Relaxed structures from a DFT study of Au at the Σ11 (113)[1-10] symmetric tilt grain boundary in fcc Cu

They can include metastable forms and reference structures, such as a clean host or a free molecule. Learned potentials proposed many of the starting structures, and made any amorphous part.

A periodic cell (AuCu175), relaxed in r2SCAN with the first 24 atoms held:
176
Lattice="5.0567 -8.3857 0 5.0567 8.3857 0 0 0 24.0057" pbc="T T T"
Cu 5.689 -6.271 0
Cu 1.896 -2.078 0
Cu 4.424 -2.078 0
Cu 6.953 -2.078 0
Cu 3.16 2.115 0
Cu 5.689 2.115 0
Cu 8.217 2.115 0
Cu 4.424 6.308 0
Cu 3.16 -3.997 1.195
Cu 5.689 -3.997 1.195
Cu 1.896 0.196 1.195
Cu 4.425 0.196 1.195
Cu 6.953 0.196 1.195
Cu 9.481 0.196 1.195
Cu 3.16 4.389 1.195
Cu 5.689 4.389 1.195
Cu 3.16 -3.997 22.811
Cu 5.689 -3.997 22.811
Cu 1.896 0.196 22.811
Cu 4.425 0.196 22.811
Cu 6.953 0.196 22.811
Cu 9.481 0.196 22.811
Cu 3.16 4.389 22.811
Cu 5.689 4.389 22.811
Cu 4.428 -5.914 2.2
Cu 3.163 -1.721 2.2
Cu 5.691 -1.721 2.199
Cu 8.219 -1.721 2.2
Cu 1.898 2.472 2.201
Cu 4.427 2.472 2.199
Cu 6.956 2.472 2.199
Cu 5.691 6.664 2.199
Cu 4.43 -3.622 3.323
Cu 6.957 -3.622 3.324
Cu 0.637 0.57 3.322
Cu 3.166 0.57 3.321
Cu 5.694 0.57 3.321
Cu 8.222 0.571 3.321
Cu 4.429 4.763 3.322
Cu 6.959 4.763 3.322
Cu 5.697 -5.532 4.37
Cu 1.905 -1.34 4.365
Cu 4.434 -1.341 4.366
Cu 6.96 -1.34 4.366
Cu 3.168 2.853 4.367
Cu 5.697 2.852 4.363
Cu 8.226 2.853 4.367
Cu 4.431 7.045 4.365
Cu 3.173 -3.24 5.465
Cu 5.7 -3.239 5.468
Cu 1.908 0.952 5.46
Cu 4.437 0.952 5.46
Cu 6.963 0.952 5.46
Cu 9.491 0.952 5.461
Cu 3.17 5.146 5.465
Cu 5.7 5.146 5.46
Cu 4.439 -5.146 6.524
Cu 6.968 -5.146 6.524
Cu 0.646 -0.955 6.515
Cu 3.177 -0.955 6.518
Cu 5.703 -0.954 6.524
Cu 8.229 -0.955 6.519
Cu 4.441 3.239 6.516
Cu 6.966 3.239 6.516
Cu 5.707 -7.05 7.607
Cu 1.913 -2.856 7.613
Cu 4.442 -2.852 7.625
Cu 6.971 -2.852 7.625
Cu 3.185 1.338 7.607
Cu 5.707 1.338 7.614
Cu 8.229 1.338 7.608
Cu 4.443 5.53 7.613
Cu 3.174 -4.762 8.662
Cu 5.71 -4.763 8.671
Cu 1.919 -0.579 8.656
Cu 4.445 -0.569 8.668
Cu 6.973 -0.569 8.668
Cu 9.5 -0.578 8.656
Cu 3.189 3.624 8.661
Cu 5.71 3.618 8.661
Cu 4.423 -6.679 9.744
Cu 1.948 1.706 9.74
Cu 3.177 -2.468 9.79
Cu 5.712 -2.466 9.794
Cu 8.248 -2.467 9.789
Cu 4.456 1.717 9.784
Cu 6.97 1.717 9.785
Cu 5.713 5.894 9.78
Cu 4.419 -4.36 10.791
Cu 7.01 -4.358 10.789
Cu 0.656 -0.265 10.782
Cu 3.188 -0.203 10.804
Cu 5.713 -0.195 10.807
Cu 8.238 -0.203 10.804
Cu 4.458 3.991 10.803
Cu 6.97 3.991 10.803
Au 5.725 -6.337 12.004
Cu 1.932 -2.136 12.003
Cu 4.457 -2.107 12.003
Cu 6.983 -2.107 12.003
Cu 3.268 2.068 12.003
Cu 5.723 2.073 12.003
Cu 8.182 2.07 12.003
Cu 4.45 6.249 12.003
Cu 4.426 -4.359 13.217
Cu 7.017 -4.358 13.217
Cu 0.663 -0.265 13.225
Cu 3.194 -0.202 13.203
Cu 5.719 -0.195 13.2
Cu 8.245 -0.202 13.203
Cu 4.465 3.991 13.204
Cu 6.976 3.991 13.204
Cu 3.182 -2.468 14.217
Cu 5.718 -2.466 14.213
Cu 8.253 -2.467 14.217
Cu 4.46 1.717 14.222
Cu 6.974 1.717 14.222
Cu 5.718 5.894 14.227
Cu 4.427 -6.679 14.264
Cu 1.952 1.706 14.266
Cu 3.178 -4.761 15.345
Cu 5.714 -4.762 15.336
Cu 4.45 -0.569 15.339
Cu 6.977 -0.569 15.338
Cu 3.193 3.625 15.345
Cu 5.714 3.619 15.346
Cu 1.924 -0.578 15.35
Cu 9.504 -0.578 15.35
Cu 5.709 -7.05 16.399
Cu 1.917 -2.855 16.394
Cu 4.446 -2.852 16.381
Cu 6.974 -2.852 16.381
Cu 3.188 1.338 16.399
Cu 5.71 1.339 16.392
Cu 8.232 1.339 16.398
Cu 4.446 5.531 16.393
Cu 4.442 -5.146 17.483
Cu 6.97 -5.146 17.483
Cu 0.65 -0.956 17.492
Cu 3.18 -0.955 17.488
Cu 5.706 -0.954 17.483
Cu 8.232 -0.955 17.488
Cu 4.444 3.239 17.491
Cu 6.969 3.239 17.491
Cu 3.175 -3.24 18.541
Cu 5.702 -3.239 18.537
Cu 1.911 0.952 18.545
Cu 4.439 0.952 18.546
Cu 6.965 0.952 18.545
Cu 9.493 0.952 18.545
Cu 3.172 5.146 18.54
Cu 5.702 5.146 18.545
Cu 5.699 -5.532 19.637
Cu 1.907 -1.341 19.642
Cu 4.436 -1.341 19.64
Cu 6.962 -1.341 19.64
Cu 3.17 2.853 19.639
Cu 5.699 2.852 19.643
Cu 8.228 2.853 19.639
Cu 4.433 7.045 19.641
Cu 4.431 -3.623 20.682
Cu 6.958 -3.623 20.682
Cu 0.638 0.57 20.684
Cu 3.166 0.57 20.685
Cu 5.695 0.57 20.685
Cu 8.223 0.57 20.685
Cu 4.43 4.763 20.684
Cu 6.96 4.763 20.684
Cu 4.427 -5.913 21.805
Cu 3.163 -1.721 21.806
Cu 5.691 -1.721 21.807
Cu 8.219 -1.721 21.806
Cu 1.898 2.472 21.805
Cu 4.426 2.472 21.806
Cu 6.956 2.472 21.807
Cu 5.691 6.665 21.806

A periodic cell (AuCu175), relaxed in r2SCAN with the first 24 atoms held:
176
Lattice="5.0567 -8.3857 0 5.0567 8.3857 0 0 0 24.0057" pbc="T T T"
Cu 5.689 -6.271 0
Cu 1.896 -2.078 0
Cu 4.424 -2.078 0
Cu 6.953 -2.078 0
Cu 3.16 2.115 0
Cu 5.689 2.115 0
Cu 8.217 2.115 0
Cu 4.424 6.308 0
Cu 3.16 -3.997 1.195
Cu 5.689 -3.997 1.195
Cu 1.896 0.196 1.195
Cu 4.425 0.196 1.195
Cu 6.953 0.196 1.195
Cu 9.481 0.196 1.195
Cu 3.16 4.389 1.195
Cu 5.689 4.389 1.195
Cu 3.16 -3.997 22.811
Cu 5.689 -3.997 22.811
Cu 1.896 0.196 22.811
Cu 4.425 0.196 22.811
Cu 6.953 0.196 22.811
Cu 9.481 0.196 22.811
Cu 3.16 4.389 22.811
Cu 5.689 4.389 22.811
Cu 4.427 -5.913 2.197
Cu 3.164 -1.72 2.199
Cu 5.692 -1.72 2.2
Cu 8.219 -1.72 2.2
Cu 1.899 2.473 2.198
Cu 4.427 2.473 2.197
Cu 6.956 2.473 2.197
Cu 5.691 6.666 2.199
Cu 4.43 -3.619 3.322
Cu 6.958 -3.619 3.324
Cu 0.636 0.573 3.321
Cu 3.166 0.573 3.321
Cu 5.695 0.573 3.321
Cu 8.221 0.573 3.321
Cu 4.428 4.767 3.322
Cu 6.958 4.766 3.319
Cu 5.697 -5.529 4.362
Cu 1.904 -1.335 4.362
Cu 4.434 -1.336 4.366
Cu 6.961 -1.335 4.37
Cu 3.169 2.857 4.362
Cu 5.698 2.856 4.36
Cu 8.225 2.856 4.36
Cu 4.431 7.05 4.366
Cu 3.171 -3.234 5.458
Cu 5.7 -3.232 5.466
Cu 1.907 0.958 5.458
Cu 4.438 0.957 5.461
Cu 6.964 0.959 5.465
Cu 9.49 0.957 5.461
Cu 3.171 5.153 5.466
Cu 5.701 5.152 5.457
Cu 4.434 -5.141 6.508
Cu 6.968 -5.141 6.511
Cu 0.647 -0.947 6.514
Cu 3.174 -0.947 6.514
Cu 5.703 -0.945 6.526
Cu 8.232 -0.945 6.526
Cu 4.444 3.245 6.508
Cu 6.968 3.245 6.511
Cu 5.705 -7.044 7.608
Cu 1.913 -2.848 7.609
Cu 4.435 -2.842 7.612
Cu 6.97 -2.843 7.622
Cu 3.18 1.341 7.607
Cu 5.707 1.35 7.619
Cu 8.235 1.35 7.62
Cu 4.448 5.544 7.612
Cu 5.682 -4.766 8.626
Cu 3.207 3.619 8.627
Cu 3.173 -4.76 8.655
Cu 1.917 -0.575 8.659
Cu 4.438 -0.555 8.666
Cu 6.973 -0.552 8.671
Cu 9.508 -0.555 8.666
Cu 5.717 3.626 8.656
Cu 4.449 -6.665 9.795
Cu 3.173 -2.469 9.784
Cu 5.677 -2.421 9.773
Cu 8.274 -2.422 9.774
Cu 1.921 1.662 9.768
Cu 4.45 1.72 9.795
Cu 6.978 1.728 9.797
Cu 5.723 5.915 9.785
Cu 4.375 -4.391 10.807
Cu 0.655 -0.217 10.811
Cu 3.187 -0.216 10.811
Cu 5.71 -0.181 10.815
Cu 8.245 -0.18 10.815
Cu 4.519 3.992 10.806
Cu 6.976 3.993 10.803
Au 6.974 -4.379 10.854
Cu 5.699 -6.376 12.039
Cu 1.928 -2.133 12.004
Cu 4.453 -2.12 12.009
Cu 6.985 -2.043 12.044
Cu 3.216 2.013 12.038
Cu 5.727 2.073 12.013
Cu 8.243 2.073 12.013
Cu 4.46 6.265 12.009
Cu 4.461 -4.403 13.209
Cu 0.668 -0.221 13.211
Cu 3.19 -0.22 13.211
Cu 5.712 -0.19 13.211
Cu 8.258 -0.191 13.21
Cu 4.455 3.984 13.209
Cu 6.986 3.987 13.199
Cu 6.987 -4.407 13.328
Cu 4.456 -6.675 14.228
Cu 3.189 -2.487 14.215
Cu 5.708 -2.471 14.224
Cu 8.258 -2.471 14.225
Cu 1.926 1.693 14.239
Cu 4.453 1.712 14.228
Cu 6.983 1.717 14.219
Cu 5.72 5.898 14.216
Cu 3.184 -4.771 15.34
Cu 1.923 -0.587 15.347
Cu 4.448 -0.578 15.345
Cu 6.979 -0.574 15.338
Cu 9.511 -0.579 15.345
Cu 5.719 3.615 15.341
Cu 5.702 -4.777 15.37
Cu 3.201 3.609 15.372
Cu 5.71 -7.058 16.399
Cu 1.919 -2.862 16.388
Cu 4.442 -2.858 16.39
Cu 6.975 -2.86 16.384
Cu 3.183 1.327 16.399
Cu 5.712 1.333 16.388
Cu 8.239 1.333 16.388
Cu 4.451 5.527 16.391
Cu 4.438 -5.154 17.494
Cu 6.971 -5.155 17.497
Cu 0.651 -0.961 17.49
Cu 3.179 -0.961 17.49
Cu 5.708 -0.959 17.484
Cu 8.235 -0.959 17.484
Cu 4.449 3.231 17.495
Cu 6.972 3.233 17.487
Cu 3.174 -3.244 18.544
Cu 5.703 -3.244 18.539
Cu 1.911 0.947 18.547
Cu 4.441 0.947 18.545
Cu 6.967 0.949 18.541
Cu 9.494 0.947 18.544
Cu 3.175 5.141 18.539
Cu 5.704 5.141 18.544
Cu 5.698 -5.537 19.643
Cu 1.907 -1.344 19.643
Cu 4.436 -1.344 19.64
Cu 6.964 -1.344 19.638
Cu 3.172 2.849 19.643
Cu 5.701 2.849 19.643
Cu 8.226 2.849 19.643
Cu 4.434 7.041 19.64
Cu 4.431 -3.625 20.683
Cu 6.959 -3.624 20.682
Cu 0.637 0.567 20.685
Cu 3.167 0.567 20.685
Cu 5.696 0.568 20.684
Cu 8.223 0.568 20.684
Cu 4.43 4.761 20.683
Cu 6.959 4.761 20.685
Cu 4.427 -5.915 21.807
Cu 3.164 -1.722 21.807
Cu 5.692 -1.722 21.806
Cu 8.22 -1.722 21.806
Cu 1.899 2.471 21.807
Cu 4.428 2.471 21.807
Cu 6.956 2.471 21.808
Cu 5.691 6.664 21.807

A periodic cell (AuCu175), relaxed in r2SCAN with the first 24 atoms held:
176
Lattice="5.0567 -8.3857 0 5.0567 8.3857 0 0 0 24.0057" pbc="T T T"
Cu 5.689 -6.271 0
Cu 1.896 -2.078 0
Cu 4.424 -2.078 0
Cu 6.953 -2.078 0
Cu 3.16 2.115 0
Cu 5.689 2.115 0
Cu 8.217 2.115 0
Cu 4.424 6.308 0
Cu 3.16 -3.997 1.195
Cu 5.689 -3.997 1.195
Cu 1.896 0.196 1.195
Cu 4.425 0.196 1.195
Cu 6.953 0.196 1.195
Cu 9.481 0.196 1.195
Cu 3.16 4.389 1.195
Cu 5.689 4.389 1.195
Cu 3.16 -3.997 22.811
Cu 5.689 -3.997 22.811
Cu 1.896 0.196 22.811
Cu 4.425 0.196 22.811
Cu 6.953 0.196 22.811
Cu 9.481 0.196 22.811
Cu 3.16 4.389 22.811
Cu 5.689 4.389 22.811
Cu 4.428 -5.912 2.199
Cu 3.164 -1.72 2.198
Cu 5.693 -1.721 2.199
Cu 8.219 -1.72 2.199
Cu 1.899 2.474 2.201
Cu 4.427 2.473 2.199
Cu 6.956 2.473 2.197
Cu 5.691 6.665 2.198
Cu 4.431 -3.62 3.322
Cu 6.958 -3.619 3.325
Cu 0.636 0.573 3.319
Cu 3.166 0.573 3.319
Cu 5.695 0.572 3.319
Cu 8.222 0.572 3.319
Cu 4.428 4.766 3.323
Cu 6.958 4.766 3.319
Cu 5.698 -5.528 4.369
Cu 1.905 -1.337 4.361
Cu 4.435 -1.337 4.364
Cu 6.962 -1.336 4.368
Cu 3.169 2.858 4.369
Cu 5.699 2.857 4.361
Cu 8.225 2.857 4.361
Cu 4.431 7.049 4.365
Cu 3.172 -3.236 5.458
Cu 5.7 -3.233 5.469
Cu 1.909 0.956 5.454
Cu 4.442 0.958 5.453
Cu 6.965 0.958 5.458
Cu 9.489 0.958 5.455
Cu 3.172 5.153 5.469
Cu 5.701 5.15 5.458
Cu 4.434 -5.137 6.517
Cu 6.969 -5.137 6.524
Cu 0.647 -0.953 6.514
Cu 3.178 -0.953 6.513
Cu 5.705 -0.945 6.522
Cu 8.233 -0.945 6.522
Cu 4.447 3.248 6.516
Cu 6.969 3.242 6.515
Cu 5.684 -7.05 7.579
Cu 1.915 -2.864 7.611
Cu 4.436 -2.841 7.618
Cu 6.971 -2.835 7.624
Cu 3.206 1.335 7.577
Cu 5.715 1.342 7.614
Cu 8.23 1.342 7.614
Cu 4.45 5.545 7.617
Cu 3.176 -4.766 8.669
Cu 5.684 -4.719 8.657
Cu 1.919 -0.629 8.655
Cu 4.45 -0.571 8.671
Cu 6.976 -0.564 8.675
Cu 9.501 -0.571 8.671
Cu 5.718 3.619 8.669
Cu 3.209 3.668 8.656
Cu 4.39 -6.674 9.804
Cu 3.185 -2.501 9.797
Cu 5.706 -2.46 9.802
Cu 8.248 -2.46 9.802
Au 1.925 1.712 9.827
Cu 4.517 1.709 9.804
Cu 6.981 1.713 9.801
Cu 5.713 5.885 9.797
Cu 4.445 -4.402 10.82
Cu 6.977 -4.315 10.849
Cu 0.615 -0.271 10.84
Cu 3.235 -0.273 10.84
Cu 5.73 -0.209 10.823
Cu 8.232 -0.208 10.822
Cu 4.452 3.983 10.819
Cu 6.977 3.975 10.817
Cu 1.928 -2.144 12.018
Cu 4.463 -2.142 12.021
Cu 6.985 -2.109 12.028
Cu 5.73 2.066 12.024
Cu 8.241 2.066 12.023
Cu 4.45 6.244 12.021
Cu 5.691 -6.309 12.075
Cu 3.223 2.075 12.076
Cu 4.451 -4.398 13.216
Cu 6.985 -4.395 13.228
Cu 0.665 -0.214 13.224
Cu 3.187 -0.214 13.224
Cu 5.714 -0.205 13.213
Cu 8.251 -0.205 13.213
Cu 4.462 3.987 13.216
Cu 6.985 3.983 13.213
Cu 4.448 -6.677 14.234
Cu 3.188 -2.484 14.225
Cu 5.716 -2.48 14.225
Cu 8.248 -2.481 14.225
Cu 1.924 1.706 14.237
Cu 4.458 1.708 14.235
Cu 6.981 1.709 14.226
Cu 5.719 5.901 14.224
Cu 3.184 -4.771 15.347
Cu 5.712 -4.772 15.348
Cu 4.45 -0.581 15.349
Cu 6.978 -0.579 15.342
Cu 9.505 -0.581 15.348
Cu 3.187 3.613 15.348
Cu 5.716 3.614 15.347
Cu 1.921 -0.581 15.353
Cu 5.708 -7.055 16.396
Cu 1.917 -2.861 16.392
Cu 4.445 -2.861 16.391
Cu 6.974 -2.861 16.389
Cu 3.182 1.331 16.396
Cu 5.711 1.332 16.393
Cu 8.237 1.332 16.393
Cu 4.446 5.525 16.39
Cu 4.441 -5.153 17.489
Cu 6.97 -5.153 17.488
Cu 0.648 -0.961 17.491
Cu 3.179 -0.961 17.491
Cu 5.707 -0.96 17.489
Cu 8.234 -0.96 17.488
Cu 4.443 3.233 17.489
Cu 6.971 3.233 17.49
Cu 3.174 -3.245 18.544
Cu 5.702 -3.245 18.542
Cu 1.909 0.948 18.545
Cu 4.439 0.948 18.545
Cu 6.966 0.948 18.544
Cu 9.494 0.948 18.545
Cu 3.174 5.141 18.542
Cu 5.702 5.141 18.543
Cu 5.699 -5.536 19.641
Cu 1.906 -1.344 19.642
Cu 4.435 -1.344 19.642
Cu 6.963 -1.344 19.641
Cu 3.17 2.849 19.641
Cu 5.698 2.849 19.642
Cu 8.227 2.849 19.642
Cu 4.434 7.042 19.642
Cu 4.431 -3.625 20.684
Cu 6.959 -3.625 20.684
Cu 0.638 0.568 20.685
Cu 3.166 0.568 20.685
Cu 5.695 0.568 20.685
Cu 8.223 0.568 20.685
Cu 4.43 4.761 20.684
Cu 6.959 4.761 20.684
Cu 4.427 -5.915 21.807
Cu 3.163 -1.722 21.807
Cu 5.691 -1.722 21.807
Cu 8.22 -1.722 21.807
Cu 1.899 2.471 21.806
Cu 4.427 2.471 21.807
Cu 6.955 2.471 21.807
Cu 5.691 6.664 21.807

A periodic cell (AuCu175), relaxed in r2SCAN with the first 24 atoms held:
176
Lattice="5.0567 -8.3857 0 5.0567 8.3857 0 0 0 24.0057" pbc="T T T"
Cu 5.689 -6.271 0
Cu 1.896 -2.078 0
Cu 4.424 -2.078 0
Cu 6.953 -2.078 0
Cu 3.16 2.115 0
Cu 5.689 2.115 0
Cu 8.217 2.115 0
Cu 4.424 6.308 0
Cu 3.16 -3.997 1.195
Cu 5.689 -3.997 1.195
Cu 1.896 0.196 1.195
Cu 4.425 0.196 1.195
Cu 6.953 0.196 1.195
Cu 9.481 0.196 1.195
Cu 3.16 4.389 1.195
Cu 5.689 4.389 1.195
Cu 3.16 -3.997 22.811
Cu 5.689 -3.997 22.811
Cu 1.896 0.196 22.811
Cu 4.425 0.196 22.811
Cu 6.953 0.196 22.811
Cu 9.481 0.196 22.811
Cu 3.16 4.389 22.811
Cu 5.689 4.389 22.811
Cu 4.426 -5.913 2.195
Cu 3.163 -1.719 2.196
Cu 5.693 -1.719 2.2
Cu 8.22 -1.718 2.203
Cu 1.898 2.473 2.195
Cu 4.428 2.473 2.195
Cu 6.957 2.472 2.195
Cu 5.69 6.667 2.2
Cu 4.428 -3.617 3.317
Cu 6.958 -3.616 3.324
Cu 0.634 0.573 3.32
Cu 3.165 0.573 3.317
Cu 5.697 0.573 3.32
Cu 8.222 0.575 3.325
Cu 4.43 4.769 3.324
Cu 6.96 4.769 3.317
Cu 5.691 -5.528 4.353
Cu 1.906 -1.335 4.362
Cu 4.432 -1.335 4.362
Cu 6.961 -1.331 4.373
Cu 3.169 2.856 4.353
Cu 5.705 2.858 4.352
Cu 8.226 2.859 4.36
Cu 4.434 7.054 4.373
Cu 3.172 -3.235 5.459
Cu 5.692 -3.226 5.459
Cu 1.906 0.954 5.454
Cu 4.439 0.953 5.453
Cu 6.964 0.966 5.468
Cu 9.493 0.966 5.468
Cu 3.172 5.157 5.466
Cu 5.709 5.159 5.458
Cu 6.938 -5.15 6.472
Cu 4.432 -5.141 6.518
Cu 3.176 -0.961 6.518
Cu 0.655 -0.935 6.524
Cu 5.697 -0.935 6.525
Cu 8.232 -0.931 6.527
Cu 4.473 3.234 6.469
Cu 6.977 3.245 6.518
Cu 5.706 -7.043 7.63
Cu 1.924 -2.85 7.621
Cu 4.435 -2.849 7.622
Cu 6.94 -2.799 7.604
Cu 3.179 1.274 7.599
Cu 5.708 1.342 7.63
Cu 8.236 1.349 7.632
Cu 4.476 5.587 7.603
Cu 3.184 -4.766 8.68
Cu 5.652 -4.764 8.681
Cu 1.914 -0.588 8.684
Cu 4.45 -0.588 8.684
Cu 6.974 -0.558 8.687
Cu 9.503 -0.558 8.687
Au 3.185 3.617 8.683
Cu 5.774 3.62 8.681
Cu 4.443 -6.674 9.818
Cu 3.185 -2.488 9.806
Cu 5.71 -2.481 9.811
Cu 8.242 -2.428 9.846
Cu 1.892 1.668 9.841
Cu 4.48 1.666 9.842
Cu 6.985 1.712 9.818
Cu 5.717 5.904 9.811
Cu 4.438 -4.402 10.83
Cu 0.648 -0.221 10.83
Cu 3.185 -0.226 10.825
Cu 5.723 -0.222 10.83
Cu 8.242 -0.192 10.837
Cu 6.993 3.983 10.83
Cu 6.938 -4.391 10.882
Cu 4.494 3.994 10.882
Cu 5.715 -6.328 12.032
Cu 1.926 -2.134 12.019
Cu 4.456 -2.134 12.019
Cu 6.982 -2.122 12.036
Cu 3.192 2.062 12.028
Cu 5.726 2.057 12.032
Cu 8.249 2.066 12.029
Cu 4.457 6.263 12.035
Cu 4.457 -4.403 13.217
Cu 6.985 -4.404 13.243
Cu 0.664 -0.21 13.219
Cu 3.191 -0.212 13.214
Cu 5.716 -0.209 13.22
Cu 8.247 -0.206 13.222
Cu 4.451 3.982 13.244
Cu 6.98 3.983 13.218
Cu 4.453 -6.677 14.229
Cu 3.188 -2.485 14.221
Cu 5.714 -2.483 14.228
Cu 8.245 -2.482 14.232
Cu 1.925 1.706 14.23
Cu 4.451 1.706 14.23
Cu 6.981 1.709 14.229
Cu 5.719 5.903 14.228
Cu 3.185 -4.773 15.346
Cu 1.922 -0.581 15.347
Cu 4.447 -0.581 15.347
Cu 6.976 -0.58 15.349
Cu 9.507 -0.58 15.349
Cu 5.71 -4.775 15.354
Cu 3.184 3.61 15.361
Cu 5.716 3.611 15.354
Cu 5.709 -7.056 16.393
Cu 1.918 -2.862 16.391
Cu 4.443 -2.862 16.392
Cu 6.972 -2.862 16.393
Cu 3.181 1.329 16.395
Cu 5.709 1.33 16.394
Cu 8.237 1.331 16.393
Cu 4.446 5.524 16.393
Cu 4.44 -5.154 17.491
Cu 6.968 -5.155 17.494
Cu 0.649 -0.961 17.489
Cu 3.177 -0.961 17.491
Cu 5.705 -0.961 17.49
Cu 8.234 -0.961 17.489
Cu 4.443 3.231 17.494
Cu 6.971 3.232 17.491
Cu 3.173 -3.245 18.544
Cu 5.701 -3.245 18.544
Cu 1.909 0.947 18.545
Cu 4.438 0.947 18.545
Cu 6.966 0.947 18.544
Cu 9.494 0.947 18.544
Cu 3.173 5.14 18.543
Cu 5.702 5.141 18.544
Cu 5.698 -5.537 19.643
Cu 1.906 -1.344 19.642
Cu 4.434 -1.345 19.642
Cu 6.963 -1.344 19.641
Cu 3.17 2.848 19.644
Cu 5.699 2.848 19.643
Cu 8.227 2.848 19.643
Cu 4.434 7.041 19.641
Cu 4.43 -3.625 20.685
Cu 6.958 -3.625 20.684
Cu 0.637 0.567 20.685
Cu 3.166 0.567 20.685
Cu 5.694 0.567 20.685
Cu 8.223 0.567 20.684
Cu 4.43 4.76 20.684
Cu 6.958 4.76 20.685
Cu 4.427 -5.915 21.808
Cu 3.162 -1.722 21.807
Cu 5.691 -1.722 21.807
Cu 8.219 -1.722 21.807
Cu 1.898 2.471 21.807
Cu 4.427 2.471 21.807
Cu 6.956 2.47 21.807
Cu 5.691 6.663 21.807
